Calculated properties

Compound & Space group & Theory & Density of states within about 0.2 eV of the Fermi level [states/eV per atom] \\
\hline
tetragonal Mg-Sc-Ni compound MgSc$_3$Ni$_2$ & P4/mmm & TM & 0.772 \\